Calculations on antifluorite rubidium oxide with rev-vdW-DF2 (remark: doubtful) yield a hole mass (harmonic mean over directions) of 3.252 m_e.

Calculations on pyrochlore cadmium pyroantimonate with TPSS (remark: doubtful) yield a hole mass (harmonic mean over directions) of 2.970 m_e.

Calculations on w-aluminum nitride (+3% uniaxial deformation along [11-20]) with DFT (PBE) yield a hole mass (harmonic mean over directions) of 0.656 m_e.

With SCAN, we obtain for α-quartz-type FePO4 (P3121) (-1.5% biaxial strain in the (11-20) plane) (remark: not the ground state; doubtful: the result may have an error that comes from the set-up or the analysis) a hole mass (harmonic mean over directions) of 3.525 m_e.

With DFT (r2SCAN), we obtain for Mg2TiGeO6 (R3, #146) a hole mass (harmonic mean over directions) of 1.578 m_e.

Calculations on Pb2ZrTiO6 (PZT 50/50) (P4mm, #99) with DFT (LDA) yield a hole mass (harmonic mean over directions) of 0.528 m_e.

Calculations on ordered Ge0.5Si0.5O2 (C2221, #20) with DFT (PBE) yield a hole mass (harmonic mean over directions) of 2.641 m_e and a highest zone-centre vibration of the computed cell of 1078 cm⁻¹.

Calculations on Ga2AlN3 (P63mc, #186) (-3% equibiaxial strain in (10-10)) with mBJ yield a hole mass (harmonic mean over directions) of 0.722 m_e.

Calculations on Mg2CdCaSe4 (Cm, #8) (+2% equibiaxial strain in (001)) with PBE+D3(BJ) yield a hole mass (harmonic mean over directions) of 0.761 m_e.

Calculations on MgZnO2 (Ima2) (+0.75% uniaxial strain along [010]) with vdW-DF-C09 yield a hole mass (harmonic mean over directions) of 0.769 m_e, an energy relative to the unstrained cell of 0.171 meV/atom and a uniaxial stress, positive in tension of 0.649 GPa.

Calculations on ordered Zr0.5Ti0.5O2 (Pmn21, #31) (+2% equibiaxial strain in (001)) with DFT (r2SCAN) (remark: doubtful) yield a hole mass (harmonic mean over directions) of 2.598 m_e.

With DFT (PBEsol), we obtain for Mg3MnO4 (Pm-3m, #221) (+2% equibiaxial strain in (001)) a hole mass (harmonic mean over directions) of 1.355 m_e, a largest spin moment on one atom of 4.260 μB, an energy relative to the unstrained cell of 6.046 meV/atom and a mean in-plane stress, positive in tension of 5.018 GPa.